hydroxylated α-Al2O3(1-102) (4.1 terminal OH/nm², 4.1 bridging OH/nm²), surface Al atom (bonded to 5 O, and to Cl of the adsorbate; 1.6 Å below the adsorbate-free surface's top heavy atom) beside reacted SiMe3Cl (split into C3H9Si (on O) and Cl (on Al)), coverage 0.82 per nm²; PBEsol ΔSCF on r2SCAN+rVV10 geometries (remark: its lab check passed, but had no case like this; other products may be lower); binding energy offset of the aluminum 2p3/2 photoemission peak from the substrate's own peak 0.23 eV
HfO2 (Pca21, orthorhombic), silicon-oxygen pair (Si_Hf–O_i), charge +1, C1 symmetry, local vibrational mode: the only one, mainly a stretch of O-O; RPBE at r2SCAN's lattice (remark: its lab check passed, but had no case like this); harmonic wavenumber ν̃ 1033 cm^-1